DFT results

Q: What does r2SCAN give for Hf₈Co₄CuRh₃ [I4/mmm]?
A: The net moment is 0.31 μB/atom.

Task: estimate the PBEsol result for NpAu2Ge2 [Fmmm] (remark: not the ground state).
Answer: net moment 0.81 μB/atom

Q: What does HSE06 give for Ba₂CaFeO₆(110) [Fm3̄m] (8.7 Å film)?
A: The net moment is 0.40 μB/atom.

Q: What does LDA give for FePt₃Ni₄(010) [Immm] (3.7 Å film)?
A: The net moment is 0.91 μB/atom.

Task: estimate the LDA result for Ir₃Co(112̄0) [R3̄m] (8.0 Å film).
Answer: net moment 0.37 μB/atom

Task: estimate the PBEsol result for Co₂Ni₃Cu [P3̄m1].
Answer: net moment 0.81 μB/atom

Task: estimate the HSE06 result for MnFeAl₂(110) [Cmcm] (4.1 Å film).
Answer: net moment 1.58 μB/atom

Q: What does PBEsol+SOC give for MnSnSe₄ [P2/m]?
A: The net moment is 0.47 μB/atom.

Q: What does r2SCAN give for VPd₃(0001) [P6₃/mmc] (4.4 Å film)?
A: The net moment is 0.54 μB/atom.

Q: What does AM05 give for CrRu5Al4 [P4/mmm]?
A: The net moment is 0.10 μB/atom.

Task: estimate the HSE06 result for MgMnRhPt [F4̄3m].
Answer: net moment 1.20 μB/atom

Task: estimate the HISS result for CoMnS₃(100) [P2₁/m] (11.3 Å film).
Answer: net moment 0.80 μB/atom

Q: What does LDA give for the (001) surface of NiCu [C2/m] (7.7 Å film)?
A: The net moment is 0.10 μB/atom.

Task: estimate the SOGGA result for Rh₂Ni₃(001) [Immm] (12.8 Å film).
Answer: net moment 0.69 μB/atom

Q: What does PBEsol give for MoMn₂Al [P4/mmm]?
A: The net moment is 0.17 μB/atom.

Task: estimate the HSEsol result for CoNi₃(112̄0) [P6̄m2] (6.1 Å film) (remark: doubtful: the cells may be in different spin or electronic states, so their differences needn't come from the stated change).
Answer: net moment 1.14 μB/atom